## ordered Sn₀.₂₅Ge₀.₇₅(110) (I4̄2d), 4.2 Å slab, dangling bonds saturated with H
PBEsol results
electron affinity χ: 3.3 eV